{"compound": "Hf9Zr", "space_group": "P-6m2", "method": "AM05", "enthalpy of formation [eV per atom]": 0.00}
{"compound": "potassium silver chloride KAgCl2", "space_group": "P-3m1, #164", "method": "PBEsol", "enthalpy of formation [eV per atom]": -1.16}
{"compound": "AuC2GaO6", "space_group": "R-3, #148", "method": "PBE", "remark": "doubtful: it includes the strain energy of another functional's geometry", "enthalpy of formation [eV per atom]": -1.08}
{"compound": "Pb5SSe2Te2", "space_group": "Imm2", "method": "LDA", "enthalpy of formation [eV per atom]": -0.44}
{"compound": "c-O2Zr", "expt.": "O2Zr (phase not stated): formation enthalpy -1097.5 kJ/mol (single crystal, 298.15 K, combustion calorimetry)", "method": "SevenNet-l3i5 (machine-learned potential)", "enthalpy of formation [eV per atom]": -3.28}
{"compound": "Pt3S2Se6Ta", "space_group": "Pm, #6", "method": "LDA", "remark": "doubtful: it includes the strain energy of another functional's geometry", "enthalpy of formation [eV per atom]": -0.51}
{"compound": "RuCo3", "space_group": "Cmmm", "method": "RPBE", "enthalpy of formation [eV per atom]": 0.15}
{"compound": "tantalum manganese carbide TaMnC", "space_group": "I-4m2, #119", "method": "PET-OMat-S (machine-learned potential)", "remark": "not the ground state", "enthalpy of formation [eV per atom]": -0.13}